Simulation summary

* Al₂AgNi (11-20) (R-3m, No. 166), 4.2 Å film: DFT-PBE N(E) within ~0.2 eV of EF 0.709 states/eV per atom
* WTaO4 (P-421m), neutral W vacancy, 24-atom cell, from the pure elements: SCAN (remark: doubtful: it includes the strain energy of another functional's geometry) formation energy -0.14 eV